Computed values

TiMoS2Te2 [P-6m2] by optPBE-vdW => formation energy -0.67 eV/atom